DFT results

crystal & symmetry & system & functional & remark & result & experiment \\
\hline
orthorhombic Cu2 S2 Se2 W1 & Fmm2, no. 42 & ultrathin sheet, 2L & DFT (LDA) & doubtful & E$_{vac}$ − E$_{VBM}$ 5.79 eV & - \\
diamond cubic elemental silicon & - & point defect H$_{\mathrm{i}}^{0}$, 32-atom simulation cell, with respect to the elemental phases & DFT-r2SCAN & doubtful: it includes the strain energy of another functional's geometry & formation energy E$_{f}$ 1.65 eV & - \\
rock-salt ScN & Fm-3m & O substituting for N, 1 in 16 & DFT-PBEsol & - & substitutional energy -3.14 eV & - \\
tetragonal ordered Li$_{3}$OCl$_{0.5}$Br$_{0.5}$ & P4/mmm, no. 123 & point defect V$_{\mathrm{O}}^{0}$, 30-atom simulation cell, with respect to the elemental phases & MACE-MPA-0 (machine-learned potential) & - & formation energy E$_{f}$ 6.19 eV & - \\
orthorhombic Hf-Zr-Ni-Al compound HfZr$_{2}$Ni$_{3}$Al$_{3}$ & Amm2, no. 38 & - & DFT-PBE & doubtful: it includes the strain energy of another functional's geometry & mixing enthalpy with respect to P$\bar{6}$2m ZrNiAl and P$\bar{6}$2m HfNiAl 0.267 meV atom⁻¹ & - \\
hexagonal Co-Ga compound Co$_{3}$Ga & P6$_{3}$/mmc, no. 194 & (0001)-oriented surface, 4.0 Å slab & WC & - & magnetic moment per atom 1.15 Bohr magnetons per atom & - \\
AlB2-type hafnium diboride & - & - & r²SCAN+rVV10 & doubtful: it includes the strain energy of another functional's geometry & heat of formation -1.10 eV/atom & formation enthalpy = -336.6 kJ/mol (hexagonal, 298 K) \\
antifluorite dimagnesium stannide & - & (110)-oriented surface, 9.5 Å slab & DFT (LDA) & - & E$_{vac}$ − E$_{VBM}$ 3.92 eV & - \\